First-principles data

At the PBEsol on rescaled r2SCAN geometries level, a pair of substitutional ruthenium (replacing copper) and interstitial boron atoms in copper in Fm-3m, no. 225 (108-site supercell, pair separation 1.91 Å, 4 common host neighbors, B coordinated by 5 Cu) (remark: not checked against measurements; the lone B has another site of nearly the same energy) shows a binding energy Eb (positive values indicate an attractive interaction) of 0.821 eV.
At the HSE06+rVV10 on r2SCAN+rVV10 geometries level, one Zr atom on free-standing graphene with a four-atom hole (one C and its three neighbours) whose 6 rim atoms each carry one H (remark: the same calculation in r2SCAN+rVV10 missed its lab check) shows an adsorption energy at the most stable site, relative to the isolated atom (positive = bound) of 3.81 eV, an ETS (through-sheet penetration, free atom = 0) of -3.55 eV, an energy relative to an adatom on the pristine sheet at its deepest site of -1.80 eV and an energy at the through-sheet saddle point with respect to an adatom on the defect-free sheet of -1.54 eV.